BEEF-vdW predicts that In1 Se3 Y1(010) (P21/m) (8.3 Å thick film) has a calculated electronic band gap of 1.63 eV.
HSE gives Hg1 Mg1 Se2(100) (Pna21) (7.4 Å thick film) a mean NN distance of 2.531 Å, a distance between the top and bottom atomic planes of the slab of 5.535 Å and a minimum interatomic distance of 2.481 Å.
HSE gives a neutral Pb vacancy in PbTe2 (Pa-3) (24-atom cell, Pb-rich) (remark: doubtful: it includes the strain energy of another functional's geometry) a formation enthalpy of 2.06 eV.
r²SCAN gives the (110) surface of Ru2NiAl3 (P4/mmm) (6.3 Å film) a calculated electronic band gap of 0.00 eV.
r²SCAN predicts that P1 Pd1 Sm1(11-20) (P63/mmc) (4.1 Å thick film) has a total magnetic moment per atom of 1.82 μ_B/atom.
HISS gives a neutral Ca-on-Si antisite (4-fold site) in Ca2Pt4CuSi3 (P-4m2) (30-atom cell) a DOS near EF (about ±0.4 eV) of 0.328 states/eV per atom.
r²SCAN gives CsNa2Bi (P-3m1) a volume per atom of 39.4 A^3/atom.
HSE predicts that H6 Ir1 Li1 Rb2(11-20) (P-3m1) (11.8 Å thick film) has an IP of 4.89 eV.
LAK predicts that La1 Pd1 Pt4 (P6/mmm) has a DOS near EF (about ±0.4 eV) of 0.627 states/eV per atom.
HSE predicts that Ga2 Ti1 Zr2 (P4/mbm) (remark: doubtful: it includes the strain energy of another functional's geometry) has a formation energy of -0.63 eV per atom.
r²SCAN gives the neutral Sr_Mg defect (next to 8 Mg and 2 Pt) in Mg11 Pt1 Sr1 (P-1) (26-atom host supercell) a mean outward relaxation of the nearest neighbours around the defect of 0.181 Å and a maximum change in position of a host atom of 0.229 Å.
EAM (force field) gives Al1 Ni3 Ta2 (P63/mmc) (remark: without LO-TO splitting) an ω_max(Γ) of 411 1/cm.